Computed values

## LaPtGe2Si (I4mm)
PET-OMat-S (machine-learned potential) results
remark: without LO-TO splitting
highest Γ-point phonon frequency: 355 cm-1

## In2B2PAs3 (Cm), +0.75% biaxial strain in the (010) plane
GGA-PBEsol results
cell volume per atom: 20 Å³ per atom

## ScVNO (P4/mmm, no. 123)
GGA-PBEsol results
theoretical energy band gap: 0.0 eV

## Sr3Zn (P4/mmm), +3% biaxial strain in the (001) plane
r²SCAN results
average DOS within approximately ±0.2 eV of the Fermi level: 0.980 states/eV per atom
⟨v_F⟩: 3.451 10⁵ m/s
total energy per atom referenced to zero strain: 5.934 meV atom⁻¹
average in-plane normal stress (+ tensile, − compressive): 0.823 GPa